First-principles data

Task: estimate the r2SCAN+rVV10 result for N atom adsorbed on bare TiN(100) (surface coverage 0.86 /nm²) (remark: a bond of the surface opens).
Answer: shortest interfacial N-Ti bond, adsorbate N to substrate Ti 2.14 angstrom and min d(N–N) (adsorbate–substrate) 1.40 angstrom

Task: estimate the rev-vdW-DF2 result for Hf(NMe2)4 adsorbed on bare C54-TiSi2(001) (0.64 intact molecules per nm²) (remark: the thin slab distorts; the surface is metastable, as it has a lower form).
Answer: shortest interfacial N-Ti bond, adsorbate N to substrate Ti 2.12 angstrom

Task: estimate the r2SCAN+rVV10 result for N2H4 adsorbed on bare rutile-phase TiO2(110) (0.87 intact molecules per nm²).
Answer: shortest interfacial N-Ti bond, adsorbate N to substrate Ti 2.35 angstrom, d_min(H···O) for N-H···O hydrogen bonds donated by the adsorbate 2.29 angstrom, largest N-N bond length change, adsorbed minus free molecule 0.019 angstrom and largest N-H bond length change upon adsorption 0.012 angstrom